First-principles data

## clean TiN (100) facet, inhibitor layer of octylphosphonic acid (bound by OctPO3H2 → PC8H18O3* + ½ H2), 1.78 nm² slab cell, inhibitor loading 0.6 molecules/nm²
r2SCAN+rVV10 results
remark: its electronic state is in doubt
projected vdW area of the molecules per unit surface area, overlaps counted once: 0.34
largest pinhole diameter: 8.6 Å
mean top-atom height of the adsorbed molecules above the surface: 4.4 Å

## amorphous SiO2 with 4.1 OH/nm², triisobutylaluminium adsorbed on a full inhibitor layer of (dimethylamino)trimethylsilane (bound by SiMe3(NMe2) + H* → SiC3H9* + C2H7N; 2.8 per nm²), less one molecule per cell,, 1.45 nm² of surface per supercell
rev-vdW-DF2//r2SCAN+rVV10 results
remark: not checked against measurements; one patch of a glass that a learned potential made; the slab has a lower form
E_ads of the molecule (negative = bound): -0.89 eV

## amorphous HfO2 with 6.7 OH per nm², reaction OctPO3H2 → C8H18O3P* + H* (by O-H scission; OctPO3H2 = octylphosphonic acid), 2.39 nm² cell, gas at 10 Pa
transition-state theory on r2SCAN+rVV10 results
remark: this method missed its lab check on sticking probabilities; a lower path may exist; one patch of a glass that a learned potential made; with estimated vibrations
log₁₀ of the Arrhenius prefactor for the surface reaction starting from the adsorbed state, in s⁻¹, at 250 °C: 12.8
log10(k/s⁻¹) from the adsorbed state at 250 °C: 13.0

## clean Cu(100), reaction Ru(EtCp)2 → C14H17Ru* + H* (by C-H scission; Ru(EtCp)2 = bis(ethylcyclopentadienyl)ruthenium) at a full inhibitor layer of butanethiol (bound by BuSH → C4H9S* + ½ H2; 5.9 per nm²), less one molecule per cell,, 1.01 nm² of surface per supercell
r2SCAN+rVV10 results
remark: not checked against measurements; a surface atom is drawn up, over an unknown barrier; the reference layer relaxed to a lower form
ΔE_rxn (separated reactants → adsorbed products): 1.06 eV

## clean Ru(0001), reaction [C4H9S]* + SiH(NMe2)3 → NMe2* + [C4H9S]SiH(NMe2)2 (SiH(NMe2)3 = tris(dimethylamino)silane) at a full inhibitor layer of butanethiol (bound by BuSH → C4H9S* + ½ H2; 5.7 per nm²), 1.57 nm² of surface per supercell
r2SCAN+rVV10 results
remark: not checked against measurements; from a constrained structure, not a true saddle
transition-state energy referenced to the reactants at infinite separation: 5.78 eV
activation barrier from the adsorbed state: 6.32 eV

## clean W(110), reaction [C5H7O2]* + WF6 → F* + [C5H7O2]WF5* at a full inhibitor layer of acetylacetone (enol) (bound by Hacac → C5H7O2* + ½ H2; 2.7 per nm²), A = 1.48 nm², P = 10 Pa
transition-state theory on r2SCAN+rVV10 results
remark: not checked against measurements; the adsorbed precursor is ionized, so this holds only at about one per cell; with estimated vibrations
Arrhenius parameter E_a for the rate constant from the adsorbed state at 400 °C: 1.38 eV
log₁₀ of the Arrhenius prefactor for the surface reaction starting from the adsorbed state, in s⁻¹, at 400 °C: 11.0
log10(k/s⁻¹) from the adsorbed state at 400 °C: 0.7
log10 of the forward rate per site in s⁻¹ at 400 °C, ignoring the reverse reaction: -6.0